First-principles data

clean Si(100)-p(2×2) buckled-dimer surface after addition of 0.8 HF per nm², recoil ejection of SiF from the surface, 8.317 eV center-of-mass recoil of SiF along the outward normal, with its Si atom 1.49 Å below the highest atom and 3 Si-Si bonds to the substrate, cell area 1.18 nm², T = 0 K, one trajectory; r²SCAN molecular dynamics; potential energy gained by the system at time 8.8 fs: 0.90 eV; potential energy gained by the system at time 19.3 fs: 2.80 eV; potential energy gained by the system at time 31.3 fs: 4.43 eV; potential energy gained by the system at time 44.8 fs: 4.99 eV; potential energy gained by the system at time 61.3 fs: 5.33 eV; potential energy gained by the system at time 80.8 fs: 5.92 eV